Computed values

[transition-state theory on r²SCAN+rVV10] amorphous HfO2 with 6.7 OH per nm², reaction O-H* + GaMe3 → O-GaMe2* + CH4 (GaMe3 = trimethylgallium) at a full inhibitor layer of butanethiol (bound by BuSH + OH* → C4H9S* + H2O; 3.3 per nm²), less one molecule per cell,, 1.19 nm² cell, gas at 10 Pa (remark: not checked against measurements; one patch of a glass that a learned potential made; with estimated vibrations): log10(k_des/s⁻¹) of the gaseous product at 250 °C = 12.2, log10 of the reaction probability at 250 °C = -5.0
[transition-state theory on rev-vdW-DF2//r²SCAN+rVV10] methyl-terminated amorphous SiO2 with residual OH (2.8 Si-CH3 and 1.4 OH per nm²), a model of SiOCH, reaction O-H* + Ir(acac)3 → O-Ir(acac)2* + Hacac (Ir(acac)3 = tris(acetylacetonato)iridium) at a full inhibitor layer of (dimethylamino)trimethylsilane (bound by SiMe3(NMe2) + H* → SiC3H9* + C2H7N; 0.7 per nm²), 1.45 nm² periodic slab, gas held at 10 Pa (remark: not checked against measurements; one patch of a glass that a learned potential made; the slab may have a lower form; with estimated vibrations): log10(k_des/s⁻¹) of the gaseous product at 250 °C = 5.4, log10 of the reaction probability at 250 °C = -25.3
[transition-state theory on ωB97M-V//r²SCAN+rVV10] amorphous Ta2O5 with 4.7 OH/nm², reaction [C2H3O2]H* + Ru(EtCp)2 → [C2H3O2]Ru(EtCp)* + EtCpH (Ru(EtCp)2 = bis(ethylcyclopentadienyl)ruthenium) at a full inhibitor layer of acetic acid (bound by AcOH + OH* → C2H3O2* + H2O; 3.9 per nm²), 1.27 nm² periodic slab, gas held at 10 Pa (remark: not checked against measurements; one patch of a glass that a learned potential made; the reference layer relaxed to a lower form; the slab has a lower form; with estimated vibrations): log10(k_des/s⁻¹) of the gaseous product at 250 °C = 12.0
[transition-state theory on rev-vdW-DF2//r²SCAN+rVV10] H-capped germanium (100)-(2×1) surface, one H on each atom of the dimers, reaction Ge-H* + Si2H6 → Ge-SiH2(SiH3)* + H2, 1.28 nm² periodic slab, gas held at 10 Pa (remark: not checked against measurements; other bonds change too): log10(k_des/s⁻¹) of the gaseous product at 250 °C = 12.9
[transition-state theory on optB88-vdW//r²SCAN+rVV10] amorphous Al2O3 with 7.2 OH/nm², reaction O-H* + Si3H8 → O-SiH2(SiH3)* + SiH4, 1.11 nm² periodic slab, gas held at 10 Pa (remark: not checked against measurements; one patch of a glass that a learned potential made; other bonds change too; the slab has a lower form; with estimated vibrations): log10(k_des/s⁻¹) of the gaseous product at 250 °C = 12.9
[transition-state theory on rev-vdW-DF2//r²SCAN+rVV10] bare copper(111), reaction [C4H9O3P]H* + Hf(NEtMe)4 → [C4H9O3P]Hf(NEtMe)3* + HNEtMe (Hf(NEtMe)4 = tetrakis(ethylmethylamido)hafnium) at a full inhibitor layer of butylphosphonic acid (bound by BuPO3H2 → PC4H10O3* + ½ H2; 5.4 per nm²), less one molecule per cell,, 1.48 nm² periodic slab, gas held at 10 Pa (remark: not checked against measurements; a chelated product may be lower; a product has no bond to the surface, and might desorb; the reference layer relaxed to a lower form; the separated products may be too high; with estimated vibrations): log10(k_des/s⁻¹) of the gaseous product at 250 °C = 11.4
[transition-state theory on r²SCAN+rVV10] AlN(0001) with its topmost Al atoms 75% NH2-capped and 25% NH3-capped, following MoOF4 chemisorption via N-H* + MoOF4 → N-MoOF3* + HF, reaction MoOF3* + H2 → MoHOF2* + HF, 1.00 nm² periodic slab, gas held at 10 Pa (remark: not checked against measurements; the polar slab has an unscreened field; the precursor's own reaction is doubtful; the reference surface relaxed to a lower form): log10(k_des/s⁻¹) of the gaseous product at 250 °C = 10.4, log10 of the reaction probability at 250 °C = -16.0
[transition-state theory on optB88-vdW//r²SCAN+rVV10] disordered RuO2 on Ru(0001) with an OH density of 3.8 nm⁻² (ruthenium native-oxide model), reaction O-H* + Ta(NMe2)5 → O-Ta(NMe2)4* + HNMe2 (Ta(NMe2)5 = pentakis(dimethylamido)tantalum), 1.57 nm² periodic slab, gas held at 10 Pa (remark: not checked against measurements; its electronic state is in doubt; one patch of a glass that a learned potential made): log10(k_des/s⁻¹) of the gaseous product at 250 °C = 12.6